Simulation summary

At the revPBE+D3 level, ordered Sn0.5Ge0.5O2 [Pmn21, #31] (+0.5% [100] uniaxial strain) shows a hole effective mass (harmonic mean over directions) of 1.521 m0.

At the DFT (PBEsol) level, CuCo4AlSe8 [F-43m] (remark: doubtful: the gap is so narrow that the bands may be inverted) shows a hole effective mass (harmonic mean over directions) of 2.553 m0.

At the DFT (r2SCAN) level, In2GaAlN4 [Pm] (+1% uniaxial strain along [010]) shows a hole effective mass (harmonic mean over directions) of 0.393 m0, a ΔE vs. the undeformed cell of 0.802 meV per atom and a uniaxial stress (tension positive) of 2.071 GPa.

At the DFT (PBEsol) level, Sr2ZnN2 [I4/mmm, #139] (remark: doubtful) shows a hole effective mass (harmonic mean over directions) of 0.740 m0.

At the DFT (r2SCAN) level, Ba2SrTi3O9 [Pm, #6] ((001) biaxial strain, ε_∥ = +2.4%, ε_⊥ = 0) (remark: doubtful) shows a hole effective mass (harmonic mean over directions) of 1.294 m0.

According to PBE+D4, α-LiAlO2 ((0001) plane strained biaxially by +0.75%) has a hole effective mass (harmonic mean over directions) of 1.750 m0, a ΔE vs. the undeformed cell of 1.368 meV per atom and an avg. in-plane stress (+ = tension) of 3.574 GPa.

At the GFN1-xTB (tight binding) level, Ge3Si13 [Cm] (+2% uniaxial strain along [100]) shows a hole effective mass (harmonic mean over directions) of 0.260 m0, a ΔE vs. the undeformed cell of 3.635 meV per atom and a uniaxial stress (tension positive) of 2.592 GPa.

At the r2SCAN+D3(BJ) level, Hf2ZrTiO8 [I-4, #82] shows a hole effective mass (harmonic mean over directions) of 1.670 m0.

According to AM05, Sn2SiGeO8 [Pmmm, #47] ((001) plane strained biaxially by +0.5%) has a hole effective mass (harmonic mean over directions) of 1.779 m0, a ΔE vs. the undeformed cell of 0.945 meV per atom and an avg. in-plane stress (+ = tension) of 2.759 GPa.

At the DFT (PBE) level, ordered Ga0.5Al0.5P [R3m, #160] ((11-20) biaxial strain, ε_∥ = +3%, ε_⊥ = 0) shows a hole effective mass (harmonic mean over directions) of 0.256 m0, a ΔE vs. the undeformed cell of 21.15 meV per atom and an avg. in-plane stress (+ = tension) of 5.173 GPa.

According to mBJ, ordered Sn0.25Si0.75O2 [C2, #5] (remark: doubtful) has a hole effective mass (harmonic mean over directions) of 7.090 m0.

According to DFT (PBEsol), MgB2H8 [P42nm] has a hole effective mass (harmonic mean over directions) of 2.079 m0.

At the DFT (PBEsol) level, ordered Mg0.5Zn0.5Se [P3m1, #156] shows a hole effective mass (harmonic mean over directions) of 0.387 m0, a VRH shear modulus G of 18.19 GPa, a VRH-averaged elastic modulus E of 49.26 GPa, an elastic constant C11 of 82.02 GPa and an elastic constant C12 of 45.43 GPa.

According to DFT (LDA), In4ScAl3N8 [Cm, #8] has a hole effective mass (harmonic mean over directions) of 0.483 m0.

At the DFT (PBE) level, GaAlO3 [Cm, #8] shows a hole effective mass (harmonic mean over directions) of 4.059 m0.

According to DFT (PBEsol), CaSnPbCl6 [P312, #149] ((0001) plane strained biaxially by +2.4%) has a hole effective mass (harmonic mean over directions) of 0.814 m0, a ΔE vs. the undeformed cell of 2.827 meV per atom and an avg. in-plane stress (+ = tension) of 0.706 GPa.

According to DFT (LDA), ordered Ti0.5Zr0.5O2 [R-3m, #166] (at 5 gigapascals) has a hole effective mass (harmonic mean over directions) of 0.731 m0.

At the PBE+D4 level, Al2O3 [R3m, #160] (under uniaxial strain of +2.4% in the [0001] direction, other dimensions fixed) shows a hole effective mass (harmonic mean over directions) of 0.769 m0, a ΔE vs. the undeformed cell of 6.212 meV per atom and a uniaxial stress (tension positive) of 8.868 GPa.

According to PBE+D3(BJ), HfZrS3Se [P3m1, #156] (+2% [0001] uniaxial strain) has a hole effective mass (harmonic mean over directions) of 0.291 m0, a ΔE vs. the undeformed cell of 0.985 meV per atom and a uniaxial stress (tension positive) of 0.757 GPa.

According to DFT (LDA), ordered AlAs0.5Sb0.5 [P-4m2, #115] (-1% [100] uniaxial strain) has a hole effective mass (harmonic mean over directions) of 0.200 m0, a ΔE vs. the undeformed cell of 0.861 meV per atom and a uniaxial stress (tension positive) of -1.048 GPa.

According to DFT (PBEsol), LaYIn2O6 [P3m1, #156] (at 9 gigapascals) has a hole effective mass (harmonic mean over directions) of 3.677 m0.

At the GFN1-xTB (tight binding) level, WMoS2Se2 [Pm, #6] shows a hole effective mass (harmonic mean over directions) of 0.685 m0.

At the DFT (PBEsol) level, In2ScAlAs4 [P3m1] shows a hole effective mass (harmonic mean over directions) of 0.188 m0.

According to DFT (r2SCAN), YScGaN3 [Pm] has a hole effective mass (harmonic mean over directions) of 0.593 m0.

According to DFT (PBEsol), Zn5S3Se2 [R3m] has a hole effective mass (harmonic mean over directions) of 0.326 m0.

At the PBEsol+D3(BJ) level, ordered InP0.6As0.4 [R3m, #160] (remark: doubtful: the gap is so narrow that the bands may be inverted) shows a hole effective mass (harmonic mean over directions) of 0.065 m0.

According to DFT (PBE), Sr3SiSe [P3m1, #156] (at 2 gigapascals) (remark: doubtful) has a hole effective mass (harmonic mean over directions) of 0.424 m0.

At the PBE+D3(BJ) level, InAlO3 [R3c, #161] ((0001) plane strained biaxially by +1.5%) (remark: doubtful) shows a hole effective mass (harmonic mean over directions) of 3.635 m0.

According to DFT (PBE), Al4As3Sb [Amm2] has a hole effective mass (harmonic mean over directions) of 0.212 m0, a VRH shear modulus G of 36.22 GPa, a VRH-averaged elastic modulus E of 90.84 GPa, a polycrystalline Poisson's ratio ν (Hill average) of 0.254 and a Vickers hardness H_V from an empirical formula of 5.469 GPa.

At the WC level, GeHf3O8 [C2, #5] (+2.25% shear deformation between [001] and [010]) (remark: doubtful) shows a hole effective mass (harmonic mean over directions) of 1.994 m0.

According to DFT (PBEsol), Zn4WO7 [F-43m] has a hole effective mass (harmonic mean over directions) of 1.946 m0, a VRH shear modulus G of 36.85 GPa, a VRH-averaged elastic modulus E of 102.8 GPa, an elastic constant C11 of 188.9 GPa and an elastic constant C12 of 148.6 GPa.

According to GFN1-xTB (tight binding), ordered W0.25Mo0.75S2 [P-6m2, #187] ((0001) plane strained biaxially by +2%) (remark: doubtful: it relaxed to a cell whose proportions differ from the given one's by over 8%) has a hole effective mass (harmonic mean over directions) of 0.815 m0, a ΔE vs. the undeformed cell of 8.479 meV per atom and an avg. in-plane stress (+ = tension) of 3.751 GPa.